Calculated properties

r2SCAN on HSE06 geometries predicts that a Sc interstitial in diamond cubic Si (#227) (charge +2, spin 1/2, about C3v symmetry, nucleus: Si with 4 Si at 2.33 to 2.48 Å and 1 Sc at 2.49 Å, 2.49 Å from the atom with the most spin) (remark: the isotropic part lacks core polarization) has an isotropic ²⁹Si hyperfine coupling a of -60.7 MHz and an axial ²⁹Si hyperfine coupling b (A∥ = a + 2b) of -4.15 MHz.